Simulation summary

SrSnHgO₂Cl₂ (Cm)
functional: DFT-r2SCAN
static k value: 13.3

Ni3Zn2Al (Cmmm)
functional: DFT-r2SCAN
ΔEf: -0.39 eV per atom

MnRuZn4 (P4/mmm)
functional: DFT-r2SCAN
remark: doubtful: it relaxed to a cell whose proportions differ from the given one's by over 8%; without LO-TO splitting
highest Γ-point phonon frequency: 224 cm⁻¹

RhPtSi (F4̄3m)
functional: DFT-PBEsol
bulk modulus B0: 236 GPa

Al₅N₄As (I4̄m2)
functional: DFT-r2SCAN
a-axis lattice constant: 3.253 Å
unit-cell parameter c: 23.20 Å
crystallographic density Dx: 3.597 g cm⁻³
average nearest-neighbor distance ⟨dNN⟩: 1.964 Å

cobalt orthovanadate (P1̄)
functional: DFT-HSE06
crystallographic density Dx: 4.165 g cm⁻³
average nearest-neighbor distance ⟨dNN⟩: 1.764 Å
a-axis lattice constant: 5.289 Å
unit-cell parameter b: 5.263 Å
unit-cell parameter c: 6.754 Å
average distance from the Co site to its first coordination shell: 2.034 Å
experimental value: Co3V2O8 (orthorhombic, Cmce): density = 4.7 g/cm³

AgPt₂Cu (Pmmm)
functional: DFT (LDA)
ΔEf: 0.01 eV per atom

LaRuCuB₂ (I4̄m2)
functional: PET-OMat-S (machine-learned potential)
remark: without LO-TO splitting
highest Γ-point phonon frequency: 492 cm⁻¹

Sr₃Ti₂PbO₉ (P3̄m1)
functional: DFT-r2SCAN
V/N: 12.9 A^3/atom

RhPt₂Zn (P4/mmm)
functional: optB88-vdW
ΔEf: -0.34 eV per atom

Cu₂TiTe₃ (Imm2)
functional: optPBE-vdW
remark: doubtful: the gap is so narrow that the bands may be inverted
electron band mass: 0.78 m_e

ZrV₄Mo₃ (P4/mmm)
functional: DFT-PBEsol
remark: without LO-TO splitting
highest Γ-point phonon frequency: 272 cm⁻¹

rutile tungsten dioxide
functional: DFT-r2SCAN
remark: doubtful: the cells may differ in a second way, such as a distortion that only some of them made, so their differences needn't come from the stated change
highest Gamma-point phonon wavenumber of the calculated cell: 727.0 cm⁻¹

LaAsO4 (I41/a), at 1.5 GPa
functional: DFT-HSE06
theoretical VBM–CBM gap: 6.34 eV

Ti₆Al₂InN₃ (C2/m)
functional: SevenNet-0 (machine-learned potential)
V/N: 13.7 A^3/atom

HgGa4Sb4Te (R3m)
functional: DFT-r2SCAN
lowest ω_opt(Γ) (< 0 if imaginary): 20.95 cm⁻¹

ScCuSe2 (P-3m1)
functional: DFT-PBEsol
ΔEf: -1.08 eV per atom

InAlO₃ (R3m), -1.2% (112̄0) biaxial strain
functional: DFT-r2SCAN
V/N: 10.8 A^3/atom

monoclinic gallium(III) oxide, +1.5% (010) biaxial strain
functional: PET-OMAD-S (machine-learned potential)
E_strain: 5.038 meV atom⁻¹
average in-plane stress (σxx + σyy)/2 (tensile > 0): 4.971 GPa

Au₂PdSn (R3m)
functional: TM
mean density of states in a window of roughly ±0.2 eV centred on EF: 0.408 states/eV per atom
mean Fermi speed: 8.215 10⁵ m/s

CdHg2Zn2Te5 (I-4m2)
functional: MACE-MPA-0 (machine-learned potential)
remark: without LO-TO splitting
highest Γ-point phonon frequency: 162 cm⁻¹

Ga₄AlP₄Sb (Imm2), -2% (001) biaxial strain
functional: GFN1-xTB (tight binding)
V/N: 22.7 A^3/atom

Na2Li2CaP2 (R-3m), on the lattice of Na2Li2SrP2
functional: SG4
theoretical VBM–CBM gap: 0.92 eV

CrMn₂Ru (Fm3̄m)
functional: DFT (LDA)
remark: doubtful
V/N: 11.6 A^3/atom